Computed values

Compound & Space group & Case & Theory & Remark & Activation energy for Mo-vacancy-mediated diffusion at equilibrium under Mo-rich conditions, referenced to the most stable site [eV] & Q (V_Mo mechanism, equilibrium, Al-rich, from the most stable site) [eV] \\
\hline
Mo3Al & Pm-3n & dissolved Sc, rich limits set by the pure elements or spontaneous vacancies, ignoring other compounds & PBEsol on r²SCAN geometries & the same calculation in r2SCAN missed its lab check; this route is in doubt & 6.54 & 6.22 \\